Simulation summary

| Crystal | Space group | System | Method | Remark | Highest optical phonon frequency at Γ [1/cm] |
|---|---|---|---|---|---|
| BiCaAsO6 | P312 | - | DFT (r2SCAN) | without LO-TO splitting | 663 |
| Al2GeO | I-42d | - | PET-OMAD-S (machine-learned potential) | without LO-TO splitting | 441 |
| Bi6La3SbAs2 | C2/m | +1% (010) biaxial strain | PET-OMat-S (machine-learned potential) | doubtful: it relaxed to a cell whose proportions differ from the given one's by over 8%; without LO-TO splitting | 144 |
| Ag3Pt | Pm-3m | under uniaxial strain of +3% in the [111] direction | HSEsol | doubtful: differences from other cells or methods may come from unequal k-meshes, smearings or other settings; without LO-TO splitting | 185 |
| C15 TaV2 | Fd-3m | -0.8% biaxial strain in the (111) plane | PET-MAD-S 1.6 (machine-learned potential) | without LO-TO splitting | 330 |
| B2NP | P-4m2 | - | DFT (r2SCAN) | without LO-TO splitting | 988 |
| Al3GaAs3Sb | P3m1 | - | SevenNet-0+D3(BJ) (machine-learned potential) | without LO-TO splitting | 349 |
| beta1-Cu3Al | Fm-3m | +1.5% uniaxial strain along [111], other dimensions held | DFT-PBEsol | without LO-TO splitting | 296 |
| HfSeTe | P-3m1 | - | HSE06+D3(BJ) | without LO-TO splitting | 228 |
| ordered In0.2Ga0.8As | R3m | - | DFT (r2SCAN) | without LO-TO splitting | 275 |
| Zn4SnSe5 | I4/mmm | on the lattice of Cd4SnSe5 | MACE-MPA-0 (machine-learned potential) | without LO-TO splitting | 154 |
| MgGeP2 | I-42d | -2% biaxial strain in the (100) plane | hybrid DFT (HSE06) | without LO-TO splitting | 402 |